{"compound": "CsIF6", "space_group": "R-3", "system": "(11-20) face, thickness t = 4.1 Å", "method": "r²SCAN", "ionization energy [eV]": 7.48}
{"compound": "fergusonite LuNbO4", "space_group": "C2/c", "system": "(010) face, thickness t = 16.2 Å", "method": "HSE", "ionization energy [eV]": 8.24}
{"compound": "AgBS2", "system": "film with its surfaces parallel to the (001) planes, about 9 Å thick, orientation given in the ordered crystal's axes, with tellurium in place of the outermost sulfur", "method": "TASK", "ionization energy [eV]": 5.92}
{"compound": "Cs2TeO2F4", "space_group": "C2/m", "system": "(010) surface, 12.5 Å film", "method": "MS-PBEl", "ionization energy [eV]": 6.02}
{"compound": "ZnWO4", "space_group": "P21/c", "system": "(001) face, thickness t = 5.1 Å", "method": "r²SCAN", "ionization energy [eV]": 7.49}
{"compound": "ZnSbI", "space_group": "Cmcm", "system": "sheet, 2 layers", "method": "LDA", "ionization energy [eV]": 4.97}
{"compound": "Rb2NbO3F", "system": "film with its surfaces parallel to the (100) planes, ca. 10 Å thick", "method": "HSEsol", "ionization energy [eV]": 4.72}
{"compound": "HfO2", "space_group": "Pbcn", "system": "(001) face, thickness t = 10.4 Å", "method": "LDA", "ionization energy [eV]": 6.76}
{"compound": "CdHgTe2", "system": "film with its surfaces parallel to the (001) planes, about 12 Å thick, orientation given in the ordered crystal's axes, with sulfur in place of the outermost tellurium", "method": "TASK", "ionization energy [eV]": 4.93}
{"compound": "CoPS", "space_group": "P21/c", "system": "(010) face, thickness t = 13.4 Å", "method": "SG4", "ionization energy [eV]": 4.84}
{"compound": "Hf2CN4", "space_group": "P-3m1", "system": "(11-20) face, thickness t = 3.5 Å", "method": "GGA-PBEsol", "ionization energy [eV]": 4.87}
{"compound": "SrSeO3", "space_group": "P21/m", "system": "(001) face, thickness t = 18.7 Å", "method": "r²SCAN", "ionization energy [eV]": 5.79}
{"compound": "Hf2ZrSnS8", "space_group": "Pm", "system": "2D sheet, 2-layer slab", "method": "TM", "ionization energy [eV]": 6.58}
{"compound": "HgZn2Te3", "space_group": "I-4m2", "system": "(100) face, thickness t = 4.4 Å", "method": "HSE12", "ionization energy [eV]": 5.77}
{"compound": "RhTeCl", "space_group": "C2/m", "system": "2D sheet, 1-layer-thick film", "method": "TASK", "ionization energy [eV]": 5.56}
{"compound": "AlOCl", "space_group": "Pca21", "system": "2D sheet, 1-layer-thick film", "method": "r2SCAN+rVV10", "ionization energy [eV]": 8.47}
{"compound": "LiSb3O4Cl2", "space_group": "Amm2", "system": "(110) face, thickness t = 3.7 Å", "method": "r2SCAN+rVV10", "ionization energy [eV]": 5.85}
{"compound": "RuSeTe", "space_group": "P21/c", "system": "(010) face, thickness t = 12.3 Å", "method": "LAK", "ionization energy [eV]": 4.89}
{"compound": "MgTe", "space_group": "R-3m", "system": "2D sheet, 2-layer slab", "method": "HSE06+D3", "ionization energy [eV]": 6.29}
{"compound": "MgCd3STe3", "space_group": "R3m", "system": "(11-20) surface, 11.2 Å film", "method": "LDA", "ionization energy [eV]": 5.57}
{"compound": "CaOCl", "system": "neutral O vacancy in a sheet, 24 atoms per supercell", "method": "MS0", "ionization energy [eV]": 7.68}
{"compound": "NaBeP", "space_group": "P-6m2", "system": "(11-20) face, thickness t = 20.1 Å", "method": "HSE12s", "ionization energy [eV]": 4.30}
{"compound": "Sr2RuH6", "space_group": "Fm-3m", "system": "(110) face, thickness t = 5.3 Å", "method": "HSE", "ionization energy [eV]": 4.63}
{"compound": "CdClI", "system": "F replacing Cl in a sheet, substituted fraction x = 1/12", "method": "HSE", "remark": "doubtful", "ionization energy [eV]": 7.08}